InGaZnO4 (amorphous, quench rate = 270 K/ps), O atom (bonded to 2 Ga and 1 Zn; 2.64 Å from the defect) at an O vacancy holding one H (charge +1; as H on metal; the missing O was bonded to 2 In and 1 Ga; nearest metals Ga at 1.5 Å, In at 2.2 Å, In at 2.7 Å, Ga at 3.5 Å and Ga at 3.6 Å)
functional: HSE06 on r2SCAN geometries
remark: such values missed their lab check; a learned potential made the glass
nuclear quadrupole coupling constant C_Q of ¹⁷O: 5.79 MHz